## TaW6 (I4/mmm, no. 139), (1 0 0) surface plane, 7.9 Å thick film
HSE03 results
workfunction: 4.1 eV

## Nb8Ni (I4/mmm, no. 139), (1 1 0) surface plane, 6.8 Å thick film
HSE results
workfunction: 4.6 eV

## Fe5Ni (C2/m), (010) surface, 10.9 Å film
HSE results
remark: not the ground state; doubtful
workfunction: 3.5 eV

## Fe3Mn2Pd (C2/m, no. 12), (0 1 0) surface plane, 7.0 Å thick film
HSE results
remark: doubtful
workfunction: 4.1 eV

## MgAg2Cu (I-4m2), (100) surface, 5.9 Å film
r2SCAN+rVV10 results
workfunction: 4.1 eV

## P2W (Cmc21, no. 36), (1 0 0) surface plane, 9.5 Å thick film
r²SCAN results
workfunction: 4.8 eV

## CoTeS (P3m1), sheet, 2 layers
rMS-RPBEl results
remark: doubtful
workfunction: 4.4 eV

## LiPbYb, (11-20) surface slab, around 10 angstroms thick, outermost lithium swapped out for sodium
GGA-PBEsol results
workfunction: 3.1 eV